Crystal & Space group & System & Functional & Remark & Result & lab value \\
\hline
CdCu$_{2}$S$_{4}$Ti & I$\bar{4}$2m & biaxial ε$_{∥}$ = -0.75%, (110) plane & PET-MAD-S 1.6 (machine-learned potential) & - & wavenumber of the lowest-lying optical phonon at the Brillouin zone centre (negative if imaginary) 56.90 cm^-1 & - \\
GeO$_{4}$Sn & Cmmm & - & DFT (PBE) & without LO-TO splitting & top zone-centre optical mode 728 cm^-1 & - \\
C$_{2}$HfTa & P4/mmm & - & DFT (PBE) & - & crystal density 13.47 g/cm³; nearest-neighbor distance averaged over all atoms 2.270 Å; lattice parameter along the a axis 3.226 Å; unit-cell edge length c 4.541 Å; mean distance d$_{avg}$ of the 6 nearest atoms from the Hf site 2.278 Å & Ta0.5Hf0.5C (alloy, rock salt, Fm-3m): density 13.6 g/cm³ (X-ray diffraction) \\
WReTe4 & P21/m & - & rev-vdW-DF2 & - & cell volume per atom 25.7 Å³/atom & - \\
cubic BiFeO$_{3}$ & - & - & DFT (PBE) & doubtful & magnetic moment 0.66 Bohr magnetons per atom & BiFeO3 (perovskite): saturation moment per atom 0.01 μB (in a saturating field, 5 K, weak ferromagnetism of canted antiferromagnet, epitaxial film, SQUID magnetometry) \\
K2AgF4 & I4/mmm & -0.75% biaxial strain in the (110) plane & PET-MAD-S 1.6 (machine-learned potential) & - & strain-induced change in total energy 0.307 meV per atom; average in-plane normal stress (+ tensile, − compressive) -0.409 GPa & - \\
rock-salt lanthanum monophosphide & - & - & DFT (PBE) & doubtful & mean density of states in a window of roughly ±0.2 eV centred on E$_{F}$ 0.100 states/eV per atom & - \\
vanadium(III) oxyfluoride & R$\bar{3}$ & - & DFT (PBEsol) & doubtful: it includes the strain energy of another functional's geometry & ΔE$_{f}$ -2.38 eV per atom & - \\
spinel CdO$_{4}$Rh$_{2}$ & - & - & DFT (PBEsol) & - & cell volume per atom 12.1 Å³/atom & - \\
BiSbSeTe$_{2}$ & - & 2D sheet & HSE03 & - & calculated energy band gap 0.99 eV & - \\
PbSrHf2O6 & Pmm2 & - & DFT (PBEsol) & - & crystal density 8.806 g/cm³; nearest-neighbor distance averaged over all atoms 2.152 Å; lattice parameter along the a axis 4.110 Å; cell length b 8.243 Å; unit-cell edge length c 4.163 Å; shortest Pb–X distance (X any atom) 2.502 Å & - \\
Bi2Cr2O7 & Fd-3m & - & PBE+U & - & ΔE$_{f}$ -1.37 eV per atom & - \\
praseodymium oxide bromide & P4/nmm & fixed PrOCl cell & DFT (PBE) & - & largest local spin magnetic moment μ$_{spin}$ 1.903 μ_B & - \\
γ-trisilicon tetranitride & - & - & SCAN & doubtful: it includes the strain energy of another functional's geometry & energy relative to the P31c phase 157.3 meV per atom & - \\
Cu$_{2}$InO$_{4}$Sc & C2/m & - & SevenNet-l3i5 (machine-learned potential) & - & compression modulus 124 GPa & - \\
BaSrNiWO6 & F-43m & - & HSE06 hybrid DFT & - & magnetic moment 0.20 Bohr magnetons per atom & - \\
InN$_{2}$Sc & R$\bar{3}$m & biaxial ε$_{∥}$ = -2.4%, (0001) plane & DFT (PBEsol) & - & calculated energy band gap 1.58 eV & - \\
PbTiO3 & Amm2 & - & CHGNet 0.3.0 (machine-learned potential) & - & wavenumber of the lowest-lying optical phonon at the Brillouin zone centre (negative if imaginary) 40.61 cm^-1 & - \\
AlB$_{3}$N$_{4}$ & P$\bar{6}$m2 & under an applied pressure of 6 GPa & rev-vdW-DF2 & - & mean density of states in a window of roughly ±0.4 eV centred on E$_{F}$ 0.167 states/eV per atom & - \\
cubic SrSnO3 & Pm-3m & at 10 GPa & r2SCAN meta-GGA & doubtful & hole effective mass (harmonic mean over directions) 0.991 m_0 & - \\
O$_{4}$SiSn & I$\bar{4}$m2 & - & DFT-LDA & - & average electron effective mass 0.32 m_0 & - \\
Al2GaP2As & P3m1 & +1.5% biaxial strain in the (10-10) plane & DFT-LDA & - & average electron effective mass 0.36 m_0 & - \\
Mo$_{4}$S$_{5}$Se$_{3}$ & Pm & biaxial ε$_{∥}$ = +1.6%, (001) plane & PBE+D3(BJ) & - & hole effective mass (harmonic mean over directions) 0.712 m_0; strain-induced change in total energy 6.856 meV per atom; average in-plane normal stress (+ tensile, − compressive) 3.862 GPa & - \\
AgLi$_{3}$Ni$_{3}$O$_{8}$ & R$\bar{3}$m & biaxial ε$_{∥}$ = +3%, (0001) plane & DFT (PBE) & - & magnetic moment 0.23 Bohr magnetons per atom & - \\
Ba2ScNbO6 & C2/m & on the lattice of Ba2NdNbO6 & DFT (PBEsol) & doubtful & hole effective mass (harmonic mean over directions) 1.453 m_0 & - \\
Ag$_{3}$CuSn$_{4}$ & P$\bar{3}$m1 & - & r2SCAN meta-GGA & without LO-TO splitting & top zone-centre optical mode 198 cm^-1 & - \\
Ca$_{4}$CdHgLi$_{2}$ & R$\bar{3}$m & - & WC & - & mean density of states in a window of roughly ±0.2 eV centred on E$_{F}$ 0.945 states/eV per atom & - \\
NbTi & R$\bar{3}$m & - & DFT (PBEsol) & - & crystal density 6.743 g/cm³; nearest-neighbor distance averaged over all atoms 2.900 Å; lattice parameter along the a axis 2.910 Å; unit-cell edge length c 14.18 Å; shortest Nb–X distance (X any atom) 2.900 Å & - \\
PdPtSi$_{2}$ & P4/mmm & - & DFT (PBE) & - & mean density of states in a window of roughly ±0.2 eV centred on E$_{F}$ 0.371 states/eV per atom; Fermi velocity averaged over the Fermi surface 8.098 10⁵ m/s & - \\
Co$_{2}$Rh & P$\bar{3}$m1 & - & DFT (PBEsol) & - & mean density of states in a window of roughly ±0.2 eV centred on E$_{F}$ 1.049 states/eV per atom; spin polarisation near the Fermi level -6.71 %; largest local spin magnetic moment μ$_{spin}$ 1.706 μ_B & - \\
In$_{4}$S$_{3}$Te$_{3}$ & P2/m & - & PBE+D3(BJ) & - & cell volume per atom 26.3 Å³/atom & - \\
ClPW & P$\bar{6}$m2 & - & PBE+D3(BJ) & - & crystal density 8.188 g/cm³; nearest-neighbor distance averaged over all atoms 2.503 Å; lattice parameter along the a axis 3.012 Å; unit-cell edge length c 12.92 Å; mean distance d$_{avg}$ of the 3 nearest atoms from the Cl site 2.526 Å & - \\